Calculations on TiCo (#123) with DFT (PBEsol) (remark: doubtful: the cell and its end members may not have kept one structure) yield a ΔE_mix vs. Fm-3m Ti and Fm-3m Co of -451.6 meV/atom.